Calculations on the reaction IrCl* → Ir* + Cl* on Ir(111) precovered with 7.8 CO per nm² (slab cell with a surface area of 1.03 nm²) with rev-vdW-DF2 (remark: the layer rearranges into a higher form than its reference, and a lower one may exist) yield a Ir-Cl distance in the transition state (breaking bond) of 3.16 Å, a magnitude of the transition state's imaginary frequency (rigid slab) of 72 cm-1, a net Bader charge on the adsorbate in the transition state of -0.30 e and a zero-point correction to the forward barrier of -0.01 eV.

With rev-vdW-DF2, we obtain for Al(CH3)2* + IrCl(CO)3* → Al(CH3)2Cl* + Ir(CO)3* on IrAl(110) (Al/Ir termination) a Ir-Cl distance in the transition state (breaking bond) of 2.90 Å, a Al-Cl distance in the transition state (forming bond) of 2.53 Å, a magnitude of the transition state's imaginary frequency (rigid slab) of 42 cm-1, a net Bader charge on the adsorbate in the transition state of -0.84 e and a zero-point correction to the forward barrier of -0.05 eV.